ZB GaAs; DFT-HSE06 (remark: doubtful: it includes the strain energy of another functional's geometry); ΔEf: -0.47 eV/atom; vs expt.: formation enthalpy = -17 kcal/mol (298 K)
In₄NiRh₂ (No. 139); optB86b-vdW; ΔEf: -0.24 eV/atom
MgZn3SSe3 (Pmm2); DFT-r2SCAN; ΔEf: -1.02 eV/atom
CsAgO2 (Pmmm); DFT (LDA); ΔEf: -0.90 eV/atom